Simulation summary

We ran r²SCAN on Pd8Pt2Te (space group #12) and found that its resistivity times mean free path along worst axis is 15.6 ×10⁻¹⁶ Ω m². We ran r²SCAN on lead(II) zirconate (space group #167) and found that its electrons per atom (filled shells, O 2p) is 4.9 and its band centre from the valence band top (filled shells, O 2p) is -2.30 eV.